When Te on C's site in 3C-SiC (F-43m) (charge +2) is calculated with PBEsol (partly with r2SCAN force constants) + T-matrix (remark: not checked against measurements; the defect's scattering is probably a little low; a weak resonance can come from the cell's size), the phonon frequency at the scattering resonance is 3.8 THz.